Calculated properties

ωB97M-V/SMD//B3LYP-D4 with no outer waters gives the aqueous conversion of [Hf(C6H5O2)(OH)(H2O)5]²⁺ (dodecahedral, singlet, ligand bound by 1 phenolic O and 1 phenolic OH, protonated at coordinated phenolic O) to [Hf(C6H4O2)(H2O)5]²⁺ (capped trigonal prismatic, singlet, ligand bound by 2 phenolic O) (balanced by liquid water; ligand, in any protonation state: catecholate) (remark: not checked against measurements) a ΔG°(25 °C) of -8.2 kJ mol⁻¹.
ωB97M-V/SMD//B3LYP-D4 with 12 explicit outer waters predicts that aqueous [GeF(OH)3(H2O)] (trigonal bipyramidal, singlet) has a net IAO charge on the outer-sphere waters of 0.13 e.
r²SCAN gives a (111) slab of ceria [Fm$\bar{3}$m] (fluorite-type structure, 15.7 Å slab, relaxed in the 1×1 cell, cut between atomic planes 1.57 Å apart, with O outermost on both sides, for the outermost O atom) an outward displacement from the ideal bulk position of -0.05 angstrom, a displacement parallel to the surface from the ideal bulk site of 0.00 angstrom, a Bader charge of -1.19 e and a shortest O-Ce interatomic distance of 2.346 angstrom.
r2SCAN-D4/SMD//B3LYP-D4 predicts that aqueous-phase rupture of the Si–O linkage by the HF/H$_3$O⁺ pair in zirconium silicate modeled as the cluster Si(OH)$_3$-OZr(OH)$_3$ (explicit solvation by 3 extra waters, 1 molar etchant in preassociated form, associative channel) (remark: this method missed its lab check; includes the metal's uptake of water; the metal may hold too few waters; forms with a further bridge, which can be much lower, were left out) has a relative Gibbs energy of the pre-reactive complex (25 °C, separated reactants as zero) of -78.4 kJ mol⁻¹, a G$_{rel}$ of the 1st TS (forming Si–F bond, 25 °C, zero at separated reactants) of -37.2 kJ mol⁻¹, a Gibbs free energy of the first intermediate (adduct) relative to the separated reactants at 25 °C of -47.0 kJ mol⁻¹, a Gibbs free energy of TS2 (3 H transfers) relative to the separated reactants at 25 °C of -36.0 kJ mol⁻¹, a Gibbs free energy change from the separated reactants to the second intermediate, an adduct, at 25 °C of -56.5 kJ mol⁻¹ and a TS3 free energy vs. free reactants (Si-O bond rupture, 25 °C) of -33.5 kJ mol⁻¹.
PBEsol ΔSCF on r2SCAN geometries gives the hydrogen interstitial next to the hydrogen interstitial in zircon (ZrSiO$_4$) (charge 0, atom: O with 1 Si at 1.63 Å and 2 Zr at 2.16 to 2.25 Å, 2.2 Å from the defect) (remark: such values missed their lab check) a binding-energy shift of the O 1s photoemission peak from its position in the defect-free material of 0.12 eV.
transition-state theory on ωB97M-V//r2SCAN+rVV10 predicts that SiHCl3 adsorbed on dimerized Si(100)-(2×1) surface saturated with one Cl atom per dimer atom (at a gas pressure of 10 Pa, in a 1.18 nm² simulation cell) (remark: not checked against measurements) has a log10(equilibrium coverage) of the molecularly adsorbed species at 250 °C, as a fraction of sites and with reactions neglected of -9.7.
HSE06 on r2SCAN geometries predicts that an O atom (bonded to 1 In, 1 Ga and 2 Zn; 3.32 Å from the defect) at an O vacancy (charge 0; the missing O was bonded to 1 In and 3 Zn; nearest metals Zn at 1.6 Å, In at 1.7 Å, Zn at 1.8 Å, Zn at 2.8 Å and Zn at 3.3 Å) in non-crystalline InGaZnO$_4$ (remark: such values missed their lab check; a learned potential made the glass; includes a lasting rearrangement of the glass) has a NQCC C_Q for ¹⁷O of -2.39 MHz.
RPBE on r2SCAN+rVV10 geometries gives W adatom on a free-standing graphene sheet with a C monovacancy edged by 3 N dopants, one on each rim site (remark: not checked against measurements; a trap on the path costs more to leave; leaving the opening costs more) a through-sheet diffusion barrier from where the atom lands of 2.21 eV.
HSE06 on r2SCAN geometries predicts that an In atom (bonded to 5 O; 2.66 Å from the defect) at interstitial H (charge +1; as a hydroxyl; nearest metals Ga at 2.4 Å, In at 2.6 Å, In at 2.7 Å, In at 2.8 Å and In at 3.1 Å) in amorphous multicomponent oxide with In, Ga and Zn cations in a mole ratio of 2:1:3 (remark: such values missed their lab check, which had only other elements; a learned potential made the glass) has an indium-115 quadrupolar coupling C_Q of 148 MHz.
r2SCAN+rVV10 gives the reaction O-SiMe2(NMe2)* + H2O2 → O-SiMe(NMe2)(OMe)* + H2O (oxidant's insertion; following O-H* + SiMe2(NMe2)2 → O-SiMe2(NMe2)* + HNMe2; the grafted Si is bonded to one O of the surface) on α-cristobalite SiO2(101) with 4.9 single silanols per nm² (1.63 nm² cell) a Si–O distance for the bond formed in the reaction, in the product of 1.63 angstrom and a C–O distance for the bond formed in the reaction, in the product of 1.42 angstrom.
PBEsol ΔSCF on r2SCAN geometries predicts that carbon replacing oxygen next to the hydrogen interstitial in HZO [Pc] (polar orthorhombic phase, Hf and Zr in alternate (001) planes, charge +1, on the O site with 2 Zr at 2.04 to 2.16 Å and 1 Hf at 2.13 Å, atom: C with 1 H at 1.09 Å, 1 O at 1.55 Å, 1 Zr at 2.12 Å and 1 Hf at 2.21 Å, part of the defect) (remark: such values missed their lab check) has a C 1s binding energy minus that of carbon substituting for oxygen in charge state -2 of 3.34 eV.
r2SCAN ΔSCF on r2SCAN+rVV10 geometries predicts that a C atom (bonded to 3 H and N; one of 6 alike) of intact adsorbed SiH(NMe2)3 on Al$_2$O$_3$(0001) (α phase, clean surface) (at a coverage of 0.73/nm²) (remark: its lab check passed, but had no case like this) has a C 1s core-level binding energy (CLBE, from the surface's pre-adsorption vacuum level, aligned to one measured peak) of 291.49 eV.
HSE gives the tungsten interstitial in cubic calcium fluoride (atoms exchanged with reservoirs of the pure elements) (remark: a lower state may be missing; a hybrid suits this metal reservoir poorly; not checked against measurements) a ΔH$_f$ (E$_F$ = E$_{VBM}$ + E$_g$/2) of 6.16 eV, a most stable charge state with the Fermi level at midgap of 3 e, a formation energy E$_f$ of the defect with charge +4 for a Fermi level at the top of the valence band of -11.59 eV, a formation energy E$_f$ of the defect with charge +3 for a Fermi level at the top of the valence band of -8.01 eV, a formation energy E$_f$ of the defect with charge +2 for a Fermi level at the top of the valence band of -3.27 eV and a formation energy E$_f$ of the defect with charge +1 for a Fermi level at the top of the valence band of 4.08 eV.
r2SCAN molecular dynamics gives one impact of a neutral 25 eV Ar atom on Mo(110), with half a layer of O in threefold hollows (2×1) (incident along the normal, aimed at a point 0.1 Å from the highest Mo atom, on a line that passes 1.77 Å from O 1.1 Å above the top and 1.78 Å from O 1.1 Å above the top, slab at 0 K, depths below the host's highest atom, negative above it) (remark: one trajectory, not a mean) a substrate kinetic energy E$_k$ at 1.2 fs of 0.00 eV, a substrate kinetic energy E$_k$ at 7.1 fs of 0.00 eV, a substrate kinetic energy E$_k$ at 13 fs of 0.01 eV, a substrate kinetic energy E$_k$ at 19.1 fs of 0.19 eV, a substrate kinetic energy E$_k$ at 27.8 fs of 3.23 eV and a substrate kinetic energy E$_k$ at 29.3 fs of 5.07 eV.
r²SCAN gives Al1 Au1 [P2$_1$/m] (remark: not checked against measurements) a total Fermi surface area, summed over both spins of 22.5 Å⁻², a v$_F$ (Fermi-surface average) of 11.8 ×10⁵ m/s and a density of states at the Fermi level of 0.215 states/(eV atom).
ωB97M-V//ωB97X-D3(BJ) predicts that the gas-phase dissociation GaMe3(CO) → GaMe2(CO) + CH3 (remark: not checked against measurements) has a bond dissociation energy D_0 of 3.06 eV.
CCSD(T)//ωB97X-D3(BJ) gives the reaction InCl$_3$(NH$_3$)(g) → InCl$_3$(g) + NH$_3$(g) (remark: not checked against measurements) a bond dissociation energy D_0 of 1.24 eV.
r²SCAN gives antisite scandium on the aluminum sublattice in Al2 Sc1 [Fd$\bar{3}$m] a relaxation volume in a 96-site supercell of 12.2 Å3.
scalar-relativistic LDA predicts that the isolated neutral K–Os diatomic system (head-on impact, CM-frame energies, lowest electronic state obtained) (remark: not checked against measurements) has a r$_{min}$(E = 300 eV) of 0.840 angstrom, a r$_{min}$(E = 1000 eV) of 0.611 angstrom and a r$_{min}$(E = 3000 eV) of 0.4334 angstrom.
r2SCAN-D4//PBE0-D3(BJ) gives the gas-phase reaction SnEtCl3 → SnHCl3 + C2H4 (remark: not checked against measurements) a reaction enthalpy change, ΔH$_{rxn}$ (298 K) of 139.4 kJ mol⁻¹.
PBEsol on HSE06 geometries gives silicon replacing zirconium in m-zirconia (charge -1, spin 1/2, about C1 symmetry, nucleus: O with 1 Si at 1.66 Å and 2 Zr at 2.13 to 2.22 Å, 1.66 Å from the atom with the most spin) a ¹⁷O hyperfine coupling (A$_{xx}$ + A$_{yy}$ + A$_{zz}$)/3 of -60.4 MHz, a uniaxial hyperfine constant b of the oxygen-17 nucleus (A∥ = a + 2b) of -7.87 MHz, a C$_Q$(¹⁷O) of -3.11 MHz and a net unpaired spin inside the atomic Voronoi polyhedron of 0.052 electrons.
rev-vdW-DF2 gives the bond scission of adsorbed Al(C$_2$H$_5$)$_3$ that gives Al(C$_2$H$_5$)$_2$* and C$_2$H$_5$* on the Al-terminated (100) surface of RuAl a transition-state Al–C bond length for the bond being broken of 3.75 angstrom, a rigid-slab imaginary frequency at the first-order saddle point, given as a positive number of 149 1/cm, a net charge on the adsorbate at the saddle point (Bader partitioning) of -0.51 e and a ZPE difference between transition state and initial state of -0.05 eV.
r²SCAN predicts that a W atom (bonded to 14 W at 2.70 to 3.25 Å; 3.1 Å into the electrode from the electrode's outer plane that the polarization points away from) in a stack of slab of orthorhombic Hf$_{0.5}$Zr$_{0.5}$O$_2$ between the (001) faces of two tungsten electrodes (remark: one small model of the interface) has a q$_{Bader}$(W) in the ground state of 0.02 e.
rev-vdW-DF2 gives the reaction Zr(Cp)* → Zr(cyclo[CCHCHCHCH])* + H* on Si-terminated ZrSi2(021) (axes c < a < b) (remark: this method missed its lab check) an E$_{TS}$ − E$_{IS}$, with the adsorbed reactant as initial state of 1.77 eV.
RPBE + defect scattering theory predicts that O on Al's site in Al3Hf [I4/mmm] (the 2b Al site, D022 structure) (remark: not checked against measurements) has a Tr(Δρ$_0$)/(3c) (c → 0) of 46.7 μΩ cm per at.%.
ωB97M(2)//PBE0-D3(BJ) predicts that the gas-phase reaction CH2CHNH2 → CH2CHNH + H has a molar enthalpy of reaction at 298 K of 373.0 kJ mol⁻¹.
r2SCAN-D4//ωB97X-D3(BJ) gives F atom loss from gaseous CFCl$_2$I to form CCl$_2$I (remark: not checked against measurements) a bond dissociation energy D_0 of 4.27 eV.
r2SCAN+rVV10 gives EtSH adsorbed on Co(0001), with a full layer of H in fcc hollows (1.19 intact molecules per nm²) a net atoms-in-molecules (Bader) charge on the adsorbate of 0.01 e, a Δφ upon adsorption of -0.02 eV and a magnitude of the net Hirshfeld spin moment on the adsorbate of 0.01 μ_B.
PBEsol on r2SCAN geometries predicts that Ni dissolved in tantalum [Im$\bar{3}$m] (remark: the same calculation in r2SCAN missed its lab check) has an activation energy for interstitial diffusion at equilibrium, referenced to the most stable site of 2.68 eV.
B3LYP-D4/C-PCM with 12 explicit outer waters predicts that the monoanion [NiCl$_2$(OH)(H$_2$O)$_3$]⁻ in water solution (S = 1 state in an octahedral environment) has a mean length of the Ni–Cl bonds of 2.506 angstrom, a mean nickel–oxygen distance for coordinated OH⁻ of 2.012 angstrom, a mean Ni–O(water) bond distance of 2.135 angstrom, a count of donated hydrogen bonds to outer-sphere water of 6 and a number of H-bonds accepted from outer-shell waters of 7.
r2SCAN on HSE06 geometries gives a vacancy of Mg in MgO [Fm-3m] (charge +2, spin 2, about D4h symmetry, nucleus: O with 6 Mg at 2.08 to 2.14 Å, 2.94 Å from the atom with the most spin, mean of 8 alike) (remark: HSE06, which gave the structure, may spread the hole too far; in a test radical the isotropic part was over 25% off the all-electron value) a ¹⁷O hyperfine coupling (A$_{xx}$ + A$_{yy}$ + A$_{zz}$)/3 of -1.01 MHz and a uniaxial hyperfine constant b of the oxygen-17 nucleus (A∥ = a + 2b) of -1.54 MHz.
harmonic transition-state theory on r2SCAN+rVV10//rev-vdW-DF2 predicts that the surface dissociation step CH$_3$CHCH* + * → CH$_2$CHCH* + H* on Al/Rh-terminated RhAl(110) (remark: the same calculation in rev-vdW-DF2 missed its lab check on barriers) has a log10 of the forward rate constant in s⁻¹ at 200 °C of 2.7, a log10 of the forward rate constant in s⁻¹ at 300 °C of 4.4, a log10 of the forward rate constant in s⁻¹ at 400 °C of 5.7 and a 300 °C reverse rate constant per site at unit coverages, log10(k/s⁻¹) of 5.0.